Calculations on the gas-phase reaction Hf(MeCp)2(CH3)2 + cyclo[NHSiH2NHSiH2] → Hf(NHSiH2NHSiH2(cyclo[C(CH3)CHCHCHCH]))(MeCp)(CH3)2 (second reactant: a molecular model of a silazane ring of two Si; surface modeled: silicon nitride) with ωB97X-D3(BJ) (remark: the new group bends back onto the metal, which a surface may not allow) yield a Hirshfeld charge on the Hf in the product of 0.60 e and a Hirshfeld charge on the Si at the reaction site in the product of 0.38 e.